First-principles data

When tetragonal GaGe$_{3}$Pd$_{4}$Y$_{2}$ in No. 115 is calculated with DFT-r2SCAN, the states at the Fermi level is 0.49 per eV per atom.

We ran DFT-r2SCAN on tetragonal Cu$_{3}$Pd$_{4}$Ta in No. 139 and found that its states at the Fermi level is 0.46 per eV per atom.

We ran DFT-r2SCAN on tetragonal Ni$_{4}$ScSi$_{2}$ in No. 136 and found that its states at the Fermi level is 0.79 per eV per atom.

We ran DFT-r2SCAN on tetragonal AgAu$_{7}$Ga$_{2}$ in No. 139 and found that its states at the Fermi level is 0.31 per eV per atom.

We ran DFT-r2SCAN on Ca3Ga2Sn2 in C2/m and found that its states at the Fermi level is 0.30 per eV per atom.

When tetragonal AlFe$_{2}$Mn in No. 99 is calculated with DFT-r2SCAN, the states at the Fermi level is 0.67 per eV per atom.

When monoclinic Mg$_{3}$S$_{8}$Sc$_{4}$ in No. 12 is calculated with DFT-r2SCAN, the states at the Fermi level is 0.28 per eV per atom.

We ran DFT-r2SCAN on tetragonal Ca$_{2}$InNSb in No. 123 and found that its states at the Fermi level is 0.15 per eV per atom.

We ran DFT-r2SCAN on orthorhombic Cu$_{2}$HfZn$_{10}$ in No. 69 and found that its states at the Fermi level is 0.23 per eV per atom.

When Mg6Sb5 in R-3c is calculated with r2SCAN+rVV10, the states at the Fermi level is 0.60 per eV per atom.

We ran r2SCAN+rVV10 on orthorhombic BiCsPd$_{2}$ in No. 59 and found that its states at the Fermi level is 0.56 per eV per atom.

When hexagonal ScSnZn in No. 194 is calculated with DFT-r2SCAN, the states at the Fermi level is 0.18 per eV per atom.

We ran DFT-r2SCAN on bcc Al and found that its states at the Fermi level is 0.39 per eV per atom.

We ran r2SCAN+rVV10 on monoclinic IrLa$_{6}$S$_{5}$ in No. 12 and found that its states at the Fermi level is 0.61 per eV per atom.

When rhombohedral S$_{8}$YZr$_{4}$ in No. 166 is calculated with DFT-r2SCAN, the states at the Fermi level is 0.32 per eV per atom.

When orthorhombic S$_{2}$SnY$_{3}$ in No. 71 is calculated with DFT-r2SCAN, the states at the Fermi level is 0.31 per eV per atom.